Simulation summary

r2SCAN+rVV10 predicts that the reaction H(g) → H(surface) on Ge(111), with one H on each top Ge atom, after adsorbing 9.6 H per nm² (1.25 nm² cell) (remark: this method missed its lab check on metals; a rebuilt layer, which a real surface needn't reach) has a mean ΔE_rxn from zero up to this coverage of -2.13 eV.
rev-vdW-DF2//r2SCAN+rVV10 gives the reaction HCl(g) → HCl(surface, split or whole) on reorganized amorphous Al2O3 surface with OH termination after HCl adsorption to a coverage of 0.9 nm⁻² (1.11 nm² surface cell) (remark: not checked against measurements; a rebuilt layer, which a real surface needn't reach; one patch of a glass that a learned potential made) a mean ΔE_rxn from zero up to this coverage of -1.52 eV.